Simulation summary

amorphous HfO2 with 6.7 OH per nm², surface Hf atom (bonded to 6 O, and to S of the adsorbate; 3.3 Å below the adsorbate-free surface's top heavy atom) beside intact adsorbed EtSH, coverage 0.84 per nm²
functional: r2SCAN+rVV10
remark: one small patch, and a learned potential made the glass
shortest Hf-O bond distance: 1.99 Å
maximum Hf–O bond length: 2.26 Å
bond length between surface Hf and adsorbate S: 2.97 Å